First-principles data

Li2MgSnS4 (I-4) was studied in r²SCAN, where its conduction-band effective mass equals 0.46 m₀.
rhombohedral Ag₃NbSe₃Te (R3m) was studied in GGA-PBEsol, where its conduction-band effective mass equals 1.12 m₀.
Within rVV10, monoclinic C₁₀H₁₀Br₄N₂Pt (C2/m) (at the lattice parameters of C₁₀H₁₀Cl₄N₂Pt) is found to have a conduction-band effective mass of 2.28 m₀.
monoclinic CdPbHg₄Se₂Te₄ (C2) was studied in r²SCAN (remark: doubtful), where its conduction-band effective mass equals 0.73 m₀.
hexagonal InSeBr (P6₃mc) was studied in r²SCAN+D3(BJ), where its conduction-band effective mass equals 0.51 m₀.
Within HSE06+D3, triclinic C₄Br₄S₃ (P1̄) (at a pressure of 3 GPa) is found to have a conduction-band effective mass of 1.19 m₀.
Within GGA-PBEsol, α-WSnO₄ ([010]–[001] shear strain: +1.2%) is found to have a conduction-band effective mass of 1.65 m₀.
Within WC, tetragonal CsNa₂NbO₄ (cesium sodium niobium oxide) (I4̄2m) is found to have a conduction-band effective mass of 0.62 m₀.
orthorhombic PbMgLa₂O₅ (lead magnesium lanthanum oxide) (Immm) (at the lattice parameters of BaMgLa₂O₅) was studied in PBEsol+D3, where its conduction-band effective mass equals 0.43 m₀.
C18H16O4S2 (P21/c) (at 4 GPa) was studied in r²SCAN+D3(BJ) (remark: doubtful), where its conduction-band effective mass equals 5.86 m₀.
Within r²SCAN, tetragonal Ba₅P₂OSe (P4/mmm) is found to have a conduction-band effective mass of 0.34 m₀.
Within r²SCAN+rVV10, monoclinic C₁₀H₁₀Br₂O₂ (Cc) (at a pressure of 2 GPa) (remark: doubtful) is found to have a conduction-band effective mass of 2.31 m₀.
Within LDA, rhombohedral Se₇O₆F₃₀ (R3̄) is found to have a conduction-band effective mass of 1.63 m₀.
rhombohedral LuClAt₂ (R3m) was studied in r²SCAN+rVV10 (remark: doubtful), where its conduction-band effective mass equals 0.52 m₀.
orthorhombic GeH₃Cl (Cmc2₁) ((001) biaxial strain, ε = +2%) was studied in r²SCAN+D3(BJ), where its conduction-band effective mass equals 0.58 m₀.
monoclinic Sn₂ZnO₂Cl₂ (C2/m) was studied in LDA, where its conduction-band effective mass equals 0.44 m₀.
Within GGA-PBEsol, orthorhombic GeSc₂S₄ (Cmme) (remark: doubtful: it relaxed to a cell whose proportions differ from the given one's by over 8%) is found to have a conduction-band effective mass of 0.51 m₀.
C11H8BrN3O (P-1) (at 4 GPa) was studied in LDA (remark: doubtful), where its conduction-band effective mass equals 2.29 m₀.
Within HSE06+D3, rhombohedral AgCN (R3m) ((112̄0) biaxial strain, ε = +1%) is found to have a conduction-band effective mass of 0.68 m₀.
Within mBJ, orthorhombic SnSi₂O₆ (C222) (+2.4% biaxial strain parallel to (001), zero out-of-plane strain) is found to have a conduction-band effective mass of 0.80 m₀.
Within r²SCAN+D3(BJ), monoclinic C₂H₃N (P2₁/c) (at a pressure of 3 GPa) is found to have a conduction-band effective mass of 1.49 m₀.
Within LDA, monoclinic MgPb₂SnS₄ (magnesium lead tin sulfide) (C2/m) (remark: doubtful: the gap is so narrow that the bands may be inverted) is found to have a conduction-band effective mass of 0.24 m₀.
C10H6Tl2F4N4 (C2/m) was studied in GLLB-SC, where its conduction-band effective mass equals 2.70 m₀.
triclinic C₁₄H₄S₁₂ (P1̄) ((010) biaxial strain, ε = +1.2%) was studied in LDA, where its conduction-band effective mass equals 2.39 m₀.